At the r²SCAN level, an excess electron self-trapped as a small polaron in scandium aluminate perovskite shows a trapping energy E_trap of 0.58 eV, an energy level below the conduction band minimum of 1.47 eV, a lattice distortion energy of 0.89 eV and a hopping activation energy E_a of 0.12 eV.
According to r²SCAN, the interchange of one Ca atom and one Cr atom in Ca2CrN3 (space group P-1, No. 2) (charge: 0) has a swap energy ΔE_swap for two nearby atoms of 6.31 eV.
According to r²SCAN, the ferroferric oxide(011) surface (space group Imma, No. 74) (outermost layer half a plane of Fe, subsurface Fe and 4 O) has a surface formation energy of 1.37 J/m².
At the DD-RSH-CAM level, S vacancy in HgCd2S3 (space group Cmc21) (site 4a at 0 0.17 0.62) (remark: further charges may be stable) shows an E(2+/0) - E_VBM of 1.26 eV and an E_CBM - E(2+/0) of 0.79 eV.